HSE06+D3 gives In5GaSe6 (space group Cm) (+2% biaxial strain in the (001) plane, other dimensions held) a theoretical Eg of 0.9 eV.
PBEsol predicts that TaMnCu6 (space group P4/mmm, tetragonal) (remark: doubtful) has a MCA energy (positive for easy-axis anisotropy) of 0.010 meV per atom and a magneto-crystalline anisotropy energy (MAE) per volume (positive values favour an easy axis) of 0.133 MJ/m³.